Computed values

* clean α-Al2O3(0001), surface Al atom (bonded to 3 O, and to N of the adsorbate; 0.3 Å above the adsorbate-free surface's top heavy atom; one of 2 alike) beside reacted Ta(NMe2)5 (split into C8H24N4Ta (on Al and O) and C2H6N (on Al)), θ = 0.73 nm⁻²: r2SCAN ΔSCF on r2SCAN+rVV10 geometries (remark: its lab check passed, but had no case like this; other products may be lower) ΔBE(Al 2p3/2) vs. the substrate peak -0.72 eV, initial-state contribution to the Al 2p3/2 core-level shift relative to the substrate peak -0.83 eV, Al 2p3/2 core-level shift from the substrate line (final-state part only) 0.11 eV
* pristine RuAl (110) facet, surface Al atom (bonded to 6 Ru and 4 Al, and to F of the adsorbate; level with the adsorbate-free surface's top heavy atom) beside intact adsorbed BF3, θ = 1.00 nm⁻²: RPBE ΔSCF on r2SCAN+rVV10 geometries (remark: its lab check passed, but had no case like this) ΔBE(Al 2p3/2) vs. the substrate peak 0.67 eV
* pristine NiAl (110) facet, surface Al atom (bonded to 6 Ni and 2 Al, and to N of the adsorbate; 0.2 Å above the adsorbate-free surface's top heavy atom) beside intact adsorbed HNEtMe, θ = 1.08 nm⁻²: RPBE ΔSCF on r2SCAN+rVV10 geometries (remark: its lab check passed, but had no case like this) ΔBE(Al 2p3/2) vs. the substrate peak 0.29 eV